First-principles data

When CaSc₂Pd₃ (space group P4/mmm) is calculated with r²SCAN, the optical dielectric constant (real part, 633 nm) is -5.2 and the imaginary part of the dielectric function at 633 nm is 6.2.

We ran r2SCAN+U on CoCrWO₆ (space group P4₂nm) and found that its bulk-to-shear modulus ratio is 1.88, its longitudinal wave velocity is 7.28 km/s, its transverse acoustic velocity is 4.06 km/s, its average acoustic velocity is 4.52 km/s, its Debye temperature TD is 624 K and its minimum lattice thermal conductivity κ_min is 1.8 W/(m·K).

When CaNi₂O₄ (space group I4₁/amd) is calculated with r2SCAN+U, the average spin moment per Ni atom including induced moments is 1 μB.

When Ir₈Cu (space group I4/mmm) is calculated with r²SCAN, the mean atoms-in-molecules (AIM) charge on Ir is -0.05 e and the mean atoms-in-molecules (AIM) charge on Cu is 0.37 e.

When Sr₂Mg₆Al₃ (space group P6̄2m) is calculated with r²SCAN, the wavelength of the dip in reflectivity is 580 nm and the minimum reflectance of the dip is 55 %.

We ran r²SCAN on ordered W₀.₅Mo₀.₅ (space group P2₁/m) and found that its shear modulus μ is 143 GPa, its Young's modulus E is 371 GPa, its Poisson's ratio ν is 0.29, its density is 14.7 g/cm³, its inverse volume compressibility is 297 GPa and its universal anisotropic index is 0.10.

We ran r²SCAN on Zr3Ni4Sb4 (space group I-42m) and found that its 4d orbital population per Zr atom (occupied states) is 3.2, its normalized first moment of the occupied Zr 4d projected density of states about the VBM is -2.29 eV, its 3d orbital population per Ni atom (occupied states) is 8.9, its normalized first moment of the occupied Ni 3d projected density of states about the VBM is -1.88 eV, its 5s orbital population per Sb atom (occupied states) is 1.6 and its normalized first moment of the occupied Sb 5s projected density of states about the VBM is -9.69 eV.

We ran r²SCAN on Ba₂Ti₇O₁₆ (space group R3̄) and found that its effective mass of holes in the a–b plane is 3.5 m_0 and its effective hole mass along the crystallographic c axis is 3.1 m_0.

When CoRh₄Ga₅ (space group P4/mmm) is calculated with r²SCAN, the density of states at the Fermi energy is 0.27 per eV per atom.

When Zr₃PdZn₃ (space group Imm2) is calculated with r²SCAN, the mean Zr Bader volume is 16.9 Å³, the mean Pd Bader volume is 21.3 Å³ and the mean Zn Bader volume is 18.4 Å³.

When CsCaMnCl5 (space group C2/c) is calculated with HSE, the calculated energy gap is 5.71 eV.

We ran r²SCAN on Ca₂YZn (space group P4mm) and found that its 4d orbital population per Y atom (occupied states) is 2.6, its normalized first moment of the occupied Y 4d projected density of states about EF is -1.13 eV, its 3d orbital population per Zn atom (occupied states) is 10 and its normalized first moment of the occupied Zn 3d projected density of states about EF is -7.18 eV.

We ran r²SCAN on Sr₃Ir₂Ga₂ (space group Pbcm) and found that its mean Sr Bader volume is 20.4 Å³, its mean Ir Bader volume is 31.4 Å³ and its mean Ga Bader volume is 24.7 Å³.

When NpH2Cl8 (space group C2/m) is calculated with r2SCAN+rVV10, the volume magnetization μ0M is 0.042 T.

When V₆CrNi (space group Cmmm) is calculated with r²SCAN, the unscreened plasma energy of the conduction electrons is 4.07 eV, the smallest principal Drude plasma energy ħω_p is 3.42 eV, the lowest bulk plasmon energy is 10.78 eV, the plasmonic FOM (−Re ε/Im ε) at 633 nm is 0.22, the opaque-surface solar absorptance α_sol is 33 % and the T_vis of a 10 nm film is 17 %.

We ran r2SCAN+rVV10 on C9H9CrNO7 (space group Cc) and found that its mean atoms-in-molecules (AIM) charge on N is -1.12 e, its mean atoms-in-molecules (AIM) charge on H is 0.14 e, its mean atoms-in-molecules (AIM) charge on Cr is 1.30 e, its mean atoms-in-molecules (AIM) charge on C is 0.78 e and its mean atoms-in-molecules (AIM) charge on O is -1.21 e.

We ran r²SCAN on Ca₂Ni₃AlSi₄ (space group P4̄m2) and found that its density of states at the Fermi energy is 0.40 per eV per atom.

We ran r2SCAN+rVV10 on RbLiTeI₆ (space group P312) and found that its density-of-states mass of conduction electrons is 2.8 m_0, its electron effective density of states (Nc) at 300 K is 1.2e+20 cm⁻³, its CB1–CB2 separation is 0.15 eV, its hole effective mass mh* is 8.1 m_0, its density-of-states mass md* for holes is 17 m_0 and its effective density of states in the valence band at 300 K is 1.7e+21 cm⁻³.

We ran r2SCAN+rVV10 on NpTe (space group Pm-3m) and found that its density of states at the Fermi energy is 0.35 per eV per atom.

When LaPdPtZn (space group R3m) is calculated with r²SCAN, the zz component of the La electric-field-gradient tensor in its principal axis system is -9.50 ×10²¹ V/m², the asymmetry parameter of the electric field gradient at La is 0.00, the abs(CQ) for La is 47.3 MHz, the highest La NQR frequency is 10.1 MHz, the zz component of the Pd electric-field-gradient tensor in its principal axis system is 8.66 ×10²¹ V/m² and the asymmetry parameter of the electric field gradient at Pd is 0.00.

We ran r²SCAN on SrNiGa (space group P4/nmm) and found that its perceptual lightness L* is 75, its CIELAB a* (+ red, − green) is 0.00, its b* is 2 and its metric chroma C*ab is 2.

We ran r²SCAN on TiNiP₂ (space group Pnma) and found that its reflectance (λ = 450 nm) is 43 %, its reflectance (λ = 550 nm) is 48 %, its reflectance (λ = 633 nm) is 50 % and its reflectance (λ = 650 nm) is 51 %.

When CuCr₂O₆ (space group P1̄) is calculated with r2SCAN+U shifted to the HSE06 gap, the calculated excess of the optical onset over the energy gap is 0.12 eV, the threshold energy for direct absorption of 10 per micrometer is 2.39 eV, the direct-transition absorption coefficient α(589 nm) is 0.00 per μm and the ideal solar cell efficiency for a 0.5 μm thick absorber with direct absorption only is 15.3 %.

We ran r²SCAN on Li2TlGaO4 (space group I-42m) and found that its zz component of the Ga electric-field-gradient tensor in its principal axis system is 0.37 ×10²¹ V/m², its asymmetry parameter of the electric field gradient at Ga is 0.00, its abs(CQ) for Ga is 1.53 MHz, its highest Ga NQR frequency is 0.763 MHz, its zz component of the O electric-field-gradient tensor in its principal axis system is 8.22 ×10²¹ V/m² and its asymmetry parameter of the electric field gradient at O is 0.92.